Computed values

Formula & Space group & Case & Method & Remark & Result \\
\hline
half-Heusler YPdBi & F-43m & - & r2SCAN+rVV10 & - & density 9.10 g/cm³; energy above competing phases -137 meV/atom; cohesive energy 4.83 eV/atom \\
V$_2$FeB$_2$ & P4/mbm & (201) slab & DFT (r2SCAN) & on (201), N next to Fe and V, H to B and V & energy of NH3's fragments side by side in r2SCAN -1.85 eV \\
NiPtSi & F$\bar{4}$3m & - & DFT (r2SCAN) & - & density 11.27 g/cm³; cohesive energy 5.62 eV/atom; states at Fermi level 0.543 per eV per atom \\
ZrSiPo & P4/nmm & - & DFT (r2SCAN) & - & net magnetic moment 0.00 μB/atom \\
AgCuGa$_2$O$_4$ & P$\bar{6}$m2 & interstitial boron atom & r2SCAN, against HSE06's band edges & - & defect's deepest level, from the nearer band edge 0.50 eV \\
Mg15BeNb32O96 & C2 & - & hybrid DFT (HSE06) & - & calculated band gap with spin-orbit coupling 5.14 eV \\
CdAu$_2$GeTe$_2$Se$_2$ & C2 & - & r2SCAN+rVV10 & - & density 7.45 g/cm³; energy above competing phases 124 meV/atom; cohesive energy 3.06 eV/atom \\
RhSe2 & Pnma & - & DFT (r2SCAN) & - & shear modulus 48 GPa; Young's modulus 125 GPa \\